First-principles data

SevenNet-0+D3(BJ) (machine-learned potential) gives W2MoS2Se2Te2 [P3m1] (+1.5% biaxial strain in the (0001) plane) a strain energy of 6.253 meV atom⁻¹ and a mean in-plane stress σ∥ (positive = tensile) of 3.130 GPa.
DFT-PBEsol gives Fe2Si [P-3m1] (-1.6% uniaxial strain along [0001]) a strain energy of 3.561 meV atom⁻¹ and a uniaxial normal stress (compression negative) of -7.025 GPa.